According to HSE06 on r²SCAN geometries, an O atom (bonded to 2 In, 1 Ga and 1 Zn; 3.07 Å from the defect) at interstitial H (charge -1; as a hydroxyl; nearest metals Zn at 2.6 Å, Zn at 2.7 Å, In at 2.7 Å, In at 2.9 Å and Zn at 3.4 Å) in glassy InGaZnO$_{4}$ (remark: such values missed their lab check; a learned potential made the glass; it may ionize in a larger cell; metals trap two of the electrons, and in HSE06 such forms are almost never as stable as charge +1) has a quadrupole coupling C_Q of ¹⁷O of 2.33 MHz.